{"formula": "Zr-Ni compound Zr₂Ni", "sg": "I4/mmm, tetragonal", "case": "(103) surface plane, spin polarization neglected", "xc": "DFT-r2SCAN", "surface energy [J m⁻²]": 1.55}